chalcopyrite CuFeSe$_2$ by r²SCAN (remark: without scattering by spins) → a-axis lattice thermal conductivity at 300 K (r2SCAN, phonon BTE) 7.69 W/m·K, lattice thermal conductivity along the b axis at 300 K (BTE, r2SCAN) 7.69 W/m·K, lattice thermal conductivity κ$_L$ in the c direction at 300 K from the phonon BTE with the r2SCAN functional 7.90 W/m·K, mean κ$_{lat}$ at 300 K with no phonon–isotope scattering (r2SCAN phonon BTE) 7.83 W/m·K, lattice thermal conductivity along the most conductive direction at 300 K (BTE, r2SCAN) 7.90 W/m·K
ZnAl4ON4 (P63mc) by r²SCAN → a-axis lattice thermal conductivity at 300 K (r2SCAN, phonon BTE) 85.08 W/m·K, lattice thermal conductivity along the b axis at 300 K (BTE, r2SCAN) 85.08 W/m·K, lattice thermal conductivity κ$_L$ in the c direction at 300 K from the phonon BTE with the r2SCAN functional 35.74 W/m·K, phonon mean free path at 50% cumulative lattice thermal conductivity at 300 K (BTE, r2SCAN) 96.5 nm, mean κ$_{lat}$ at 300 K with no phonon–isotope scattering (r2SCAN phonon BTE) 70.52 W/m·K, four-phonon contribution to the total scattering rate of heat-carrying phonons at 300 K (BTE, r2SCAN) 4.0 %
2H-SiC (P6$_3$mc) by r²SCAN → a-axis lattice thermal conductivity at 300 K (r2SCAN, phonon BTE) 501.83 W/m·K, lattice thermal conductivity along the b axis at 300 K (BTE, r2SCAN) 501.83 W/m·K, lattice thermal conductivity κ$_L$ in the c direction at 300 K from the phonon BTE with the r2SCAN functional 428.99 W/m·K, phonon mean free path at 50% cumulative lattice thermal conductivity at 300 K (BTE, r2SCAN) 955.6 nm, mean κ$_{lat}$ at 300 K with no phonon–isotope scattering (r2SCAN phonon BTE) 538.01 W/m·K, four-phonon contribution to the total scattering rate of heat-carrying phonons at 300 K (BTE, r2SCAN) 1.0 %; vs measured: SiC (6H, P63mc): thermal conductivity 4.9 W/(cm K) (single crystal, in the basal plane, 300 K, n-type, N impurity 1e17 per cm3, longitudinal heat flow), thermal conductivity 273 W/(m K) (single crystal, along c, 300 K, semi-insulating)
BeSeO$_4$ (C222$_1$) by r2SCAN+rVV10 → a-axis lattice thermal conductivity at 300 K (r2SCAN, phonon BTE) 6.71 W/m·K, lattice thermal conductivity along the b axis at 300 K (BTE, r2SCAN) 6.12 W/m·K, lattice thermal conductivity κ$_L$ in the c direction at 300 K from the phonon BTE with the r2SCAN functional 8.74 W/m·K, phonon mean free path at 50% cumulative lattice thermal conductivity at 300 K (BTE, r2SCAN) 34.6 nm, mean κ$_{lat}$ at 300 K with no phonon–isotope scattering (r2SCAN phonon BTE) 7.25 W/m·K, four-phonon contribution to the total scattering rate of heat-carrying phonons at 300 K (BTE, r2SCAN) 24.5 %